First-principles data

LaNiCu₁₁ (P1̄, no. 2), neutral Ni-on-Cu antisite (next to 12 Cu, 1 La and 1 Ni), supercell size: 26 atoms by HSE12s => mean density of states in a window of roughly ±0.4 eV centred on EF 0.276 states/eV per atom
RbNiBr3 (P63/mmc), (11-20) surface, 10.9 Å film by PBEsol (remark: not the ground state) => largest single-site spin moment (m_max) 1.371 μB